| Formula | System | Functional | O-Al-O angle [degrees] |
|---|---|---|---|
| gaseous AlMe2(hfac)⁺ | doublet, cation of: (hexafluoroacetylacetonato)dimethylaluminium | ωB97X-D3(BJ) | 96 |